{"compound": "gas-phase reaction V(NMe2)4 + HF → VF(NMe2)3 + HNMe2", "method": "transition-state theory on r²SCAN-D4//PBE0-D3(BJ)", "remark": "not checked against measurements; the reactants first form a complex; the barrier from the reactants' complex may be much higher; at the collision or kT/h limit", "base-10 logarithm of the per-molecule reaction rate in s⁻¹ at 200 °C and p(co-reactant) = 100 Pa": 6.9}
{"compound": "gas-phase reaction In(iPr-amd) + H2O → In(OH) + HiPr-amd", "system": "iPr-amd: N,N'-diisopropylacetamidinato", "method": "transition-state theory on CCSD(T)//PBE0-D3(BJ)", "remark": "not checked against measurements; the saddle lies below the separated products; the reactants first form a complex; the barrier from the reactants' complex may be much higher", "base-10 logarithm of the per-molecule reaction rate in s⁻¹ at 200 °C and p(co-reactant) = 100 Pa": 3.0, "base-10 logarithm of the per-molecule reaction rate in s⁻¹ at 300 °C and p(co-reactant) = 100 Pa": 2.8, "base-10 logarithm of the per-molecule reaction rate in s⁻¹ at 400 °C and p(co-reactant) = 100 Pa": 2.6}
{"compound": "gas-phase reaction SiMe3(NMe2) + HF → SiMe3F + HNMe2", "method": "transition-state theory on ωB97M(2)//PBE0-D3(BJ)", "remark": "not checked against measurements; the barrier from the reactants' complex may be much higher", "base-10 logarithm of the per-molecule reaction rate in s⁻¹ at 200 °C and p(co-reactant) = 100 Pa": 0.7, "base-10 logarithm of the per-molecule reaction rate in s⁻¹ at 300 °C and p(co-reactant) = 100 Pa": 0.9, "base-10 logarithm of the per-molecule reaction rate in s⁻¹ at 400 °C and p(co-reactant) = 100 Pa": 1.1}
{"compound": "gas-phase reaction Ti(C5Me5)(OMe)3 + HF → Ti(C5Me5)F(OMe)2 + MeOH", "method": "transition-state theory on PBE0-D3(BJ)", "remark": "not checked against measurements; the reactants first form a complex; the barrier from the reactants' complex may be much higher", "base-10 logarithm of the per-molecule reaction rate in s⁻¹ at 200 °C and p(co-reactant) = 100 Pa": 4.2, "base-10 logarithm of the per-molecule reaction rate in s⁻¹ at 300 °C and p(co-reactant) = 100 Pa": 3.8, "base-10 logarithm of the per-molecule reaction rate in s⁻¹ at 400 °C and p(co-reactant) = 100 Pa": 3.6}
{"compound": "gas-phase reaction TaMe5 + H2S → TaMe4(SH) + CH4", "method": "transition-state theory on r²SCAN-D4//PBE0-D3(BJ)", "remark": "not checked against measurements; the barrier from the reactants' complex may be much higher", "base-10 logarithm of the per-molecule reaction rate in s⁻¹ at 200 °C and p(co-reactant) = 100 Pa": -0.4, "base-10 logarithm of the per-molecule reaction rate in s⁻¹ at 300 °C and p(co-reactant) = 100 Pa": 0.0, "base-10 logarithm of the per-molecule reaction rate in s⁻¹ at 400 °C and p(co-reactant) = 100 Pa": 0.3}
{"compound": "gas-phase reaction AlCl3 + H2O → AlCl2(OH) + HCl", "method": "transition-state theory on r²SCAN-D4//ωB97M-V", "remark": "not checked against measurements; the saddle lies below the separated products; the reactants first form a complex; the barrier from the reactants' complex may be much higher", "base-10 logarithm of the per-molecule reaction rate in s⁻¹ at 200 °C and p(co-reactant) = 100 Pa": 5.7, "base-10 logarithm of the per-molecule reaction rate in s⁻¹ at 300 °C and p(co-reactant) = 100 Pa": 5.8, "base-10 logarithm of the per-molecule reaction rate in s⁻¹ at 400 °C and p(co-reactant) = 100 Pa": 5.5}
{"compound": "the gas-phase reaction AlMe2(OiPr) + NH3 → AlMe2(NH2) + iPrOH", "method": "transition-state theory on ωB97M-V//PBE0-D3(BJ)", "remark": "not checked against measurements; the saddle lies below the separated products; the reactants first form a complex; the barrier from the reactants' complex may be much higher", "base-10 logarithm of the per-molecule reaction rate in s⁻¹ at 200 °C and p(co-reactant) = 100 Pa": 3.1, "base-10 logarithm of the per-molecule reaction rate in s⁻¹ at 300 °C and p(co-reactant) = 100 Pa": 3.8, "base-10 logarithm of the per-molecule reaction rate in s⁻¹ at 400 °C and p(co-reactant) = 100 Pa": 3.6}
{"compound": "gas-phase reaction VBr4 + H2O → VBr3(OH) + HBr", "method": "transition-state theory on ωB97M(2)//PBE0-D3(BJ)", "remark": "not checked against measurements; the barrier from the reactants' complex may be much higher", "base-10 logarithm of the per-molecule reaction rate in s⁻¹ at 200 °C and p(co-reactant) = 100 Pa": -3.6, "base-10 logarithm of the per-molecule reaction rate in s⁻¹ at 300 °C and p(co-reactant) = 100 Pa": -2.4, "base-10 logarithm of the per-molecule reaction rate in s⁻¹ at 400 °C and p(co-reactant) = 100 Pa": -1.6}
{"compound": "gas-phase reaction Sn(NMe2)4 + NH3 → Sn(NH2)(NMe2)3 + HNMe2", "method": "transition-state theory on ωB97M-V//PBE0-D3(BJ)", "remark": "not checked against measurements; the barrier from the reactants' complex may be much higher", "base-10 logarithm of the per-molecule reaction rate in s⁻¹ at 200 °C and p(co-reactant) = 100 Pa": -1.8, "base-10 logarithm of the per-molecule reaction rate in s⁻¹ at 300 °C and p(co-reactant) = 100 Pa": -1.0, "base-10 logarithm of the per-molecule reaction rate in s⁻¹ at 400 °C and p(co-reactant) = 100 Pa": -0.3}
{"compound": "gas-phase reaction MoI3 + NH3 → MoI2(NH2) + HI", "method": "transition-state theory on ωB97M-V//PBE0-D3(BJ)", "remark": "not checked against measurements; the barrier from the reactants' complex may be much higher", "base-10 logarithm of the per-molecule reaction rate in s⁻¹ at 200 °C and p(co-reactant) = 100 Pa": -4.0, "base-10 logarithm of the per-molecule reaction rate in s⁻¹ at 300 °C and p(co-reactant) = 100 Pa": -2.7, "base-10 logarithm of the per-molecule reaction rate in s⁻¹ at 400 °C and p(co-reactant) = 100 Pa": -1.8}
{"compound": "gas-phase reaction BiCl3 + HF → BiFCl2 + HCl", "method": "transition-state theory on ωB97M-V//PBE0-D3(BJ)", "remark": "not checked against measurements; the barrier from the reactants' complex may be much higher", "base-10 logarithm of the per-molecule reaction rate in s⁻¹ at 200 °C and p(co-reactant) = 100 Pa": -1.1, "base-10 logarithm of the per-molecule reaction rate in s⁻¹ at 300 °C and p(co-reactant) = 100 Pa": -0.3, "base-10 logarithm of the per-molecule reaction rate in s⁻¹ at 400 °C and p(co-reactant) = 100 Pa": 0.2}
{"compound": "gas-phase reaction Se(SiMe3)2 + NH3 → Se(SiMe3)(NH2) + SiHMe3", "method": "transition-state theory on r²SCAN-D4//PBE0-D3(BJ)", "remark": "not checked against measurements; a lower saddle may have been missed; the barrier from the reactants' complex may be much higher", "base-10 logarithm of the per-molecule reaction rate in s⁻¹ at 200 °C and p(co-reactant) = 100 Pa": -37.3, "base-10 logarithm of the per-molecule reaction rate in s⁻¹ at 300 °C and p(co-reactant) = 100 Pa": -30.2, "base-10 logarithm of the per-molecule reaction rate in s⁻¹ at 400 °C and p(co-reactant) = 100 Pa": -25.2}
{"compound": "gas-phase reaction PH3 + H2O → PH2(OH) + H2", "method": "transition-state theory on CCSD(T)//PBE0-D3(BJ)", "remark": "not checked against measurements; the barrier from the reactants' complex may be much higher", "base-10 logarithm of the per-molecule reaction rate in s⁻¹ at 200 °C and p(co-reactant) = 100 Pa": -28.5, "base-10 logarithm of the per-molecule reaction rate in s⁻¹ at 300 °C and p(co-reactant) = 100 Pa": -22.9, "base-10 logarithm of the per-molecule reaction rate in s⁻¹ at 400 °C and p(co-reactant) = 100 Pa": -19.0}
{"compound": "the gas-phase reaction AlBr3 + H2S → AlBr2(SH) + HBr", "method": "transition-state theory on CCSD(T)//ωB97M-V", "remark": "not checked against measurements; the saddle lies below the separated products; the barrier from the reactants' complex may be much higher", "base-10 logarithm of the per-molecule reaction rate in s⁻¹ at 200 °C and p(co-reactant) = 100 Pa": 0.3, "base-10 logarithm of the per-molecule reaction rate in s⁻¹ at 300 °C and p(co-reactant) = 100 Pa": 0.7, "base-10 logarithm of the per-molecule reaction rate in s⁻¹ at 400 °C and p(co-reactant) = 100 Pa": 1.0}
{"compound": "gas-phase reaction SiH2(NHtBu)2 + HF → SiH2F(NHtBu) + tBuNH2", "method": "transition-state theory on ωB97M-V//PBE0-D3(BJ)", "remark": "not checked against measurements; the barrier from the reactants' complex may be much higher", "base-10 logarithm of the per-molecule reaction rate in s⁻¹ at 200 °C and p(co-reactant) = 100 Pa": 1.7, "base-10 logarithm of the per-molecule reaction rate in s⁻¹ at 300 °C and p(co-reactant) = 100 Pa": 1.8, "base-10 logarithm of the per-molecule reaction rate in s⁻¹ at 400 °C and p(co-reactant) = 100 Pa": 1.9}
{"compound": "gas-phase reaction SiH3(NMe2) + H2O → SiH2(NMe2)(OH) + H2", "method": "transition-state theory on CCSD(T)//PBE0-D3(BJ)", "remark": "not checked against measurements; the barrier from the reactants' complex may be much higher", "base-10 logarithm of the per-molecule reaction rate in s⁻¹ at 200 °C and p(co-reactant) = 100 Pa": -13.0, "base-10 logarithm of the per-molecule reaction rate in s⁻¹ at 300 °C and p(co-reactant) = 100 Pa": -10.4, "base-10 logarithm of the per-molecule reaction rate in s⁻¹ at 400 °C and p(co-reactant) = 100 Pa": -8.5}